First-principles data

Q: What does r2SCAN give for ReTaCe₂N₆ [P2₁/c, monoclinic]?
A: The bandgap calculated with spin–orbit coupling (SOC) is 0.00 eV.

Task: estimate the r2SCAN result for Sn₂GaCa [I4/mmm, tetragonal].
Answer: bandgap calculated with spin–orbit coupling (SOC) 0.00 eV

Task: estimate the r2SCAN result for FeHf₃B₇ [Cmcm, orthorhombic].
Answer: bandgap calculated with spin–orbit coupling (SOC) 0.00 eV

Task: estimate the r2SCAN+U result for Am₃Fe₄SrO₁₂ [Pm, monoclinic].
Answer: bandgap calculated with spin–orbit coupling (SOC) 0.00 eV

Task: estimate the r2SCAN+rVV10 result for Pt₂Ba₃Sb₄ [C2/m, monoclinic].
Answer: bandgap calculated with spin–orbit coupling (SOC) 0.00 eV

Task: estimate the HSE06 result for Pd₈Te₂Se [C2/m, monoclinic].
Answer: bandgap calculated with spin–orbit coupling (SOC) 0.00 eV

Task: estimate the r2SCAN result for Am₂Gd₃O₁₀ [C2/m, monoclinic].
Answer: bandgap calculated with spin–orbit coupling (SOC) 0.00 eV

Task: estimate the r2SCAN result for NpThS₃ [Pnma, orthorhombic].
Answer: bandgap calculated with spin–orbit coupling (SOC) 0.00 eV

Task: estimate the HSE06 result for GaHg₂Br [P2₁/m, monoclinic].
Answer: bandgap calculated with spin–orbit coupling (SOC) 0.00 eV

Q: What does r2SCAN give for ordered LaNi₂Sb₁.₅As₀.₅ [P4̄m2, tetragonal]?
A: The bandgap calculated with spin–orbit coupling (SOC) is 0.00 eV.

Q: What does r2SCAN give for SnIn₃Sr₄ [Pmm2, orthorhombic]?
A: The bandgap calculated with spin–orbit coupling (SOC) is 0.00 eV.

Q: What does r2SCAN give for InPt₂La [Amm2, orthorhombic]?
A: The bandgap calculated with spin–orbit coupling (SOC) is 0.00 eV.

Task: estimate the r2SCAN result for Sn₈Au₆Ag [R3̄, rhombohedral].
Answer: bandgap calculated with spin–orbit coupling (SOC) 0.00 eV

Q: What does r2SCAN give for NiRu2Pt2 [I4/mmm]?
A: The bandgap calculated with spin–orbit coupling (SOC) is 0.00 eV.

Experimentally, TaN (Fm-3m) has a band gap of 0 eV (NaCl type, a metal, no gap).
Task: estimate the HSE06 result for rock-salt tantalum nitride.
Answer: bandgap calculated with spin–orbit coupling (SOC) 0.00 eV

Q: What does r2SCAN give for Sn₂IrRuMg₄ [P6̄m2, hexagonal]?
A: The bandgap calculated with spin–orbit coupling (SOC) is 0.00 eV.

Q: What does r2SCAN give for Au₂MgSr [Pnma, orthorhombic]?
A: The bandgap calculated with spin–orbit coupling (SOC) is 0.00 eV.

Task: estimate the HSE06 result for HfZrAs2S2 [Imm2].
Answer: bandgap calculated with spin–orbit coupling (SOC) 0.00 eV

Task: estimate the r2SCAN result for IrRh₂Sr [R3̄m, rhombohedral].
Answer: bandgap calculated with spin–orbit coupling (SOC) 0.00 eV

Q: What does r2SCAN give for Au₄Ge [P4/nbm, tetragonal]?
A: The bandgap calculated with spin–orbit coupling (SOC) is 0.00 eV.

Task: estimate the r2SCAN result for Pt₆MnSc [P4/mmm, tetragonal].
Answer: bandgap calculated with spin–orbit coupling (SOC) 0.00 eV

Q: What does HSE06 give for LaLiTe [P6̄m2, hexagonal]?
A: The bandgap calculated with spin–orbit coupling (SOC) is 0.00 eV.

Task: estimate the HSE06 result for Sr2La2MgTi3O12 [P1].
Answer: bandgap calculated with spin–orbit coupling (SOC) 3.66 eV

Q: What does r2SCAN give for Pt₃ZrSi₂ [C2/m, monoclinic]?
A: The bandgap calculated with spin–orbit coupling (SOC) is 0.00 eV.